Simulation summary

Q: What does optB86b-vdW give for B3F3S3 (#176)?
A: The enthalpy of formation is -1.47 eV atom⁻¹.

Q: What does r²SCAN+rVV10 give for H2KS3 (#1)?
A: The shear modulus of elasticity is 4 GPa and the Young's modulus is 12 GPa.

Q: What does r2SCAN meta-GGA give for Y2NiSi3 (C2221)?
A: The crystal density is 4.83 g/cm³, the decomposition energy ΔE_d (compound minus competing phases) is 19 meV/atom, the crystal binding energy relative to isolated atoms is 5.37 eV atom⁻¹ and the D(E_F) is 0.37 per eV per atom.

Q: What does r2SCAN meta-GGA give for RhSbSe (P213) (elements: metals)?
A: The minimum anti-site pair energy is 4.65 eV.

Task: estimate the rev-vdW-DF2 result for Ga6SnO10F2 (C2/m).
Answer: atomic volume 11.4 Å^3/atom

Q: What does r2SCAN meta-GGA give for Pd5Pb3 (Cmcm)?
A: The net spin moment is 0.00 μ_B/atom.

Task: estimate the r²SCAN+rVV10 result for AuCs (#221) (face: (1 1 1)).
Answer: (111) surface energy (lowest-energy termination) 0.24 J m⁻²

Q: What does r2SCAN meta-GGA give for the (001) surface of PdAl4F15 (P-1)?
A: The bond length of adsorbed CO is 1.120 Å.

Task: estimate the r2SCAN meta-GGA result for the (010) surface of M-type O4TaY.
Answer: VBM depth below vacuum 7.88 eV

Q: What does HSE06 hybrid DFT give for AlB6O18Sr6Y (#148)?
A: The calculated bandgap energy is 6.82 eV.

Q: What does the study of doping limits (r²SCAN, against HSE06's band edges) give for Zn2Ge5N8 (P-42m)?
A: The p-type doping limit above the VBM is 1.90 eV and the n-type Fermi-level limit below E_C is -0.38 eV.

Q: What does HSE06 hybrid DFT give for MnZrN2 (Pnma)?
A: The maximum local moment m_max is 4.02 μ_B and the J_s is 0.00 T.

Q: What does HSE06 hybrid DFT give for BaLaLiO6W (#159)?
A: The net spin moment is 0.00 μ_B/atom.

Task: estimate the the study of doping limits (r²SCAN+rVV10, against HSE06's band edges) result for Ge2N4W (#194).
Answer: p-type doping limit above the VBM -0.76 eV

Q: What does r2SCAN meta-GGA give for the (112) surface of O4ScV (#63) (on: cation)?
A: The H2O adsorption energy at a metal or metalloid cation site is -0.91 eV, the NH3 adsorption energy at a metal or metalloid cation site is -0.96 eV and the cation-site adsorption energy of H2O relative to that of NH3 is 0.05 eV.

In experiments on GeS2 (phase not stated), the band gap is 3.4 eV.
Task: estimate the HSE06 hybrid DFT result for GeS2 (#227).
Answer: calculated bandgap energy 1.06 eV